Simulation summary

- monoclinic zirconium dioxide [No. 14], Al–H complex (Al_Zr–H_i), charge -2, C1 symmetry, local vibrational mode: the highest of 3: DFT-r2SCAN harmonic wavenumber 1486 cm-1, harmonic frequency calculated in the 72-atom host supercell with one k-point 1465 cm-1, harmonic vibrational frequency of the deuterated defect (H → D) 1066 cm-1
- AlAs (aluminum arsenide), Li interstitial (Li_i), at the global minimum of its migration energy profile: DFT-HSE06 (remark: not checked against measurements) isotropic elastic dipole in charge state +1 with the Fermi level at the VBM (positive for lattice expansion) 3.1 eV
- low quartz (silicon dioxide), Si-site Pt (Pt_Si), charge +1, spin 1/2, about C2 symmetry, nucleus: O with 1 Si at 1.68 Å and 1 Pt at 1.83 Å, 1.83 Å from the atom with the most spin, mean of 2 alike: r2SCAN on HSE06 geometries (remark: the ground state is unsure; in a test radical the isotropic part was over 25% off the all-electron value) a_iso(¹⁷O) -2.94 MHz, ¹⁷O dipolar hyperfine coupling T (A∥ = a_iso + 2T) -20.9 MHz
- amorphous In2O3, O atom (bonded to 4 In at 2.12 to 2.26 Å), non-defective cell, melt-quench realization 4: DFT-r2SCAN (remark: such values missed their lab check; a learned potential made the glass) ¹⁷O quadrupole coupling C_Q (eQV_zz/h) 1.52 MHz, EFG asymmetry parameter η 0.75